First-principles data

When RbBrF₂(112̄0) (R3̄m) (film 6.8 angstroms in thickness) is calculated with r²SCAN, the valence band maximum below the vacuum level is 6.1 eV. When Ca₃Mg₂In₂(100) (Immm) (film 9.3 angstroms in thickness) is calculated with HSE12s, the average DOS within approximately ±0.2 eV of the Fermi level is 0.533 states/eV per atom. We ran PBEsol on a neutral Pd_Sb center in Hf₃Zr₃PdSb₂ (P31m) (27-atom supercell, elemental reference states) and found that its defect formation enthalpy ΔHf is 1.7 eV. We ran PBEsol on Zr₂Ti₃Si₄(010) (P2₁/c) (film 10.2 angstroms in thickness) and found that its WF is 3.3 eV. When the (10-10) surface of Ru2Ir (P-3m1) (9.4 Å film) is calculated with r²SCAN, the average DOS within approximately ±0.2 eV of the Fermi level is 1.284 states/eV per atom. We ran MACE-MPA-0 (machine-learned potential) on Hf₂MoSi₂ (P4/mbm) and found that its average volume per atom is 17 A^3/atom. We ran DD-r2SCANH on a Sc_Ba center in barium titanate (BaTiO₃) (P2₁/m) (on 1 of 6 sublattice sites) and found that its calculated largest energy gap near the Fermi level is 3.604 eV, its calculated gap between the highest occupied and lowest unoccupied levels is 3.168 eV, its total spin moment per cell is 1 μ_B and its maximum spin magnetic moment on a single atom is 0.635 μ_B. Experiment gives undoped BaTiO3 (tetragonal, P4mm) a band gap of 3.2 eV. We ran HSE06 on V₂Te₃ (R3̄) (remark: not the ground state; doubtful: the cell isn't fully relaxed) and found that its average volume per atom is 26 A^3/atom. When Pt substituting for Ni in a sheet of Sn2NiF6 (1 in 4) is calculated with HSE12 (remark: doubtful), the electron affinity (EA) is 3.7 eV. When a neutral Oᵢ center in CaPtP (P2₁3) (supercell of 24 atoms) is calculated with HSE06, the average DOS within approximately ±0.4 eV of the Fermi level is 0.277 states/eV per atom. When Cs₂I₃Br (Cm) is calculated with r²SCAN (remark: doubtful), the harmonic mean of the directional hole effective masses is 0.818 m0. We ran PBEsol on FeCo₃Ge(110) (Cmcm) (film 7.6 angstroms in thickness) and found that its WF is 4.5 eV.